r²SCAN gives V₈N(100) surface (P4₂/mnm, tetragonal) (8.6 Å film) a mean NN distance of 2.200 Å, a film thickness t from the outermost nuclear positions of 7.137 Å and a shortest interatomic distance d_min of 1.873 Å.
vdW-DF2 predicts that HfTa2Pt2S10 (P-1) has an average DOS within approximately ±0.4 eV of the Fermi level of 0.304 states/eV per atom.
HSE06 predicts that AuKC₂(110) surface (P4/mmm, tetragonal) (9.0 Å film) has a CBM depth below vacuum of 2.62 eV.
LDA predicts that InPd₂Ti(101̄0) surface (P6₃/mmc, hexagonal) (11.4 Å film) (remark: doubtful: it includes the strain energy of another functional's geometry) has a specific surface energy of 2.11 J/m^2.
PBEsol gives CrWB₂(100) surface (I4₁md, tetragonal) (6.0 Å film) an average DOS within approximately ±0.2 eV of the Fermi level of 0.713 states/eV per atom.
r²SCAN predicts that AlCr (Pnma, orthorhombic) has a largest single-site spin moment (m_max) of 0.000 μB.
PBEsol gives the Sb_Cu defect in stannite-type ZnCu₂SiTe₄ (1 in 8) a substitutional energy of 2.77 eV.
r²SCAN predicts that the Pb_Li defect in LiHFeAsO₅ (P1̄, triclinic) (1 in 4) (remark: not the ground state) has a total spin moment per cell of 19 μB and a largest single-site spin moment (m_max) of 4.049 μB.
HSE06 predicts that the (11-20) surface of YScCu2O4 (P-3m1) (5.0 Å film) has a specific surface energy of 1.08 J/m^2.
rev-vdW-DF2 predicts that the As_Se defect in PtHf₂S₅Se (P3m1, trigonal) (1 in 4) (remark: doubtful) has a total spin moment per cell of 0.416 μB and a largest single-site spin moment (m_max) of 0.071 μB.
LDA predicts that the As_S defect (site 2 of 3) in W₃NbS₃Se₅ (Pm, monoclinic) (1 in 6) has an average DOS within approximately ±0.4 eV of the Fermi level of 0.418 states/eV per atom.
r²SCAN gives the neutral V_Sr defect in SrB₂MnO₆ (R3̄, rhombohedral) (40-atom cell) an average outward movement of the atoms coordinating the defect site of 0.065 Å and a largest host-atom relaxation distance of 0.069 Å.
HSE06 gives Ag2Fe2Rh8AlGa3 (I4/mmm) (remark: doubtful: it includes the strain energy of another functional's geometry) an E_mix (ref. AgFeRh₄Al₂ and AgFeRh₄Ga₂, both P4/mmm) of -5.455 meV atom⁻¹.
PBEsol predicts that ZnAgSc₄ (P4/mmm, tetragonal) has an average DOS within approximately ±0.2 eV of the Fermi level of 1.673 states/eV per atom.
r²SCAN gives Sr₂As(100) surface (I4/mmm, tetragonal) (11.9 Å film) a mean NN distance of 3.185 Å, a film thickness t from the outermost nuclear positions of 10.75 Å and a shortest interatomic distance d_min of 2.961 Å.
LDA predicts that the neutral Te_Se defect (site 2 of 3) in WTaSe₃Te (Imm2, orthorhombic) (24-atom cell, from the pure elements) (remark: doubtful: it includes the strain energy of another functional's geometry) has an E_f of 0.69 eV.